DFT results

With r2SCAN meta-GGA, we obtain for Sc2GeTe (P63/mmc) a states at the Fermi level of 0.15 per eV per atom.